La₂Fe₂O₃S₂ in I4/mmm, AFM, alternating (101) planes by r2SCAN (remark: doubtful: it includes the strain energy of another functional's geometry) => energy relative to the ferromagnetically initialized state 48.01 meV per Fe atom